[PBEsol ΔSCF on r2SCAN+rVV10 geometries] bare Ru(0001), Ru atom (in C10H9Ru; bonded to 8 C, and to 3 Ru of the surface) of reacted RuCp2 (split into C10H9Ru (on Ru) and H (on Ru)), coverage 0.99 per nm² (remark: its lab check passed, but had no case like this; other products may be lower; less sure for a transition metal in a compound): Ru 3d5/2 BE (vs. EF, one-point calibration to experiment) = 280.04 eV, ΔBE(Ru 3d5/2) vs. the substrate peak = 0.04 eV